Computed values

formula	system	method	remark	energy of the transition state relative to the gas-phase reactant [eV]
reaction Rh(EtCp)(chd)* → Rh(EtCp)* + chd* on Rh(211) precovered with 7.9 NH per nm²	1.78 nm² cell, chd: 1,3-cyclohexadiene	rev-vdW-DF2	this method missed its lab check on clean surfaces' barriers; any barrier to entering the layer is left out	0.02
reaction CoCp(CO)2* → Co(CO)2* + (Cp)* on Co/Si-terminated CoSi(100) precovered with 6.4 Cl per nm²	simulation cell of 1.56 nm² in the surface plane	rev-vdW-DF2	this method missed its lab check on clean surfaces' barriers; the surface itself rearranges; the layer rearranges into a higher form than its reference, and a lower one may exist; any barrier to entering the layer is left out; DFT didn't follow the whole path	0.25
reaction SiHCl<sub>3</sub>* → SiHCl<sub>2</sub>* + Cl* on Si-terminated Mo<sub>3</sub>Si(110) precovered with 3.7 PF<sub>3</sub> per nm²	simulation cell of 1.35 nm² in the surface plane	RPBE//rev-vdW-DF2	a lower path, on which other bonds change too, may exist; any barrier to entering the layer is left out	1.53
reaction Mo(PhEt)2* → Mo(PhEt)* + PhEt* on Mo(110) precovered with 1.1 PhEt per nm²	1.75 nm² cell, PhEt: ethylbenzene	RPBE//rev-vdW-DF2	any barrier to entering the layer is left out; only an estimate, as no saddle converged	2.15